DFT results

Ir3Cd3Nb2 (R-3m), m/n superlattice, m = 1, n = 1 by DFT-LDA => cell volume per atom 16.1 Å³ per atom
Ni2TiSc3 (P4/mmm) by AM05 (remark: doubtful: it includes the strain energy of another functional's geometry) => ΔE_f -0.25 eV/atom